Simulation summary

formula, space group, functional, result
K14Fe4O13, P21/c, r²SCAN+U, net spin moment 0.0 μB/atom
InPt7Pd4, P-1, r2SCAN, Pt–Pt nearest-neighbor distance 2.75 Å; Pd–Pd nearest-neighbor distance 2.77 Å; minimum palladium–platinum bond distance d_min 2.77 Å; minimum palladium–indium bond distance d_min 2.78 Å
Zn7Ta6, R-3m, r2SCAN, 11 component of the elastic stiffness tensor in Voigt notation 342 GPa; 12 component of the elastic stiffness tensor in Voigt notation 101 GPa; 13 component of the elastic stiffness tensor in Voigt notation 96.9 GPa; 33 component of the elastic stiffness tensor in Voigt notation 345 GPa; 44 component of the elastic stiffness tensor in Voigt notation 98.7 GPa; 14 component of the elastic stiffness tensor in Voigt notation -1.3 GPa
Gd2NCl3, Pbcn, r2SCAN, pressure coefficient of the band gap dE_g/dP 24.3 meV/GPa; calculated volume deformation potential of the band gap a_V -1.53 eV; calculated slope of the minimum direct gap vs. ln(V/V_0) -1.46 eV; d(log moment)/d(log volume) 0.01; bulk modulus of elasticity 63.2 GPa
RuMn2Si, Pmm2, r2SCAN, Mn–Mn nearest-neighbor distance 2.50 Å; minimum ruthenium–silicon bond distance d_min 2.53 Å
ScEuSi2O7, C2, r2SCAN, number of electrons in occupied 5d states per Eu atom 1.1; mean energy of the filled europium 5d states measured from the valence band edge -3.12 eV; number of electrons in occupied 4f states per Eu atom 6.2; mean energy of the filled europium 4f states measured from the valence band edge -0.88 eV; number of electrons in occupied 3d states per Sc atom 1.1; mean energy of the filled scandium 3d states measured from the valence band edge -3.06 eV
InRhSm, P-62m, r2SCAN, enthalpy of formation -0.8 eV per atom
Al2HfSc4, R-3m, r2SCAN, average Bader volume of Sc 15.3 Å3; average Bader volume of Hf 23.7 Å3; average Bader volume of Al 32.5 Å3
AuRh5Y6, Cmmm, r2SCAN, Y 4d contribution to N(E_F) in states per eV per Y atom 0.40; Rh 4d contribution to N(E_F) in states per eV per Rh atom 0.50; Au 5d contribution to N(E_F) in states per eV per Au atom 0.091
Co2Pd, Pnma, r2SCAN, net spin moment 1.4 μB/atom
RhLa4Te2Se, P2/m, r²SCAN+rVV10, N(E_F) with SOC 0.71 per eV per atom
TlNa2Cl3, Pmc21, HSE06, "calculated smallest direct band-gap energy E_g,dir 4.55 eV; calculated band gap in the presence of spin-orbit coupling 3.81 eV; calculated smallest same-k valence-to-conduction gap with SOC 4.24 eV"